Simulation summary

We ran PBE on Ga2AlN3 in R3 and found that its volume is 11.4 Å³/atom.

We ran GFN1-xTB (tight binding) on hcp elemental ruthenium (ε_biax = -1.2% in the (11-20) plane) and found that its energy relative to the unstrained cell is 6.421 meV/atom and its mean in-plane stress, positive in tension is -6.307 GPa.

When rock-salt yttrium monoarsenide is calculated with PBEsol, the lattice constant a is 5.750 Å, the density is 5.724 g/cm³ and the mean distance to the nearest neighbour is 2.875 Å. In the lab, it shows a = 5.786 Å (NaCl type) and a density of 5.59 g/cm³ (298 K).

When Sc2InAlO6 in P-6m2 is calculated with HSE06, the calculated band gap is 4.06 eV.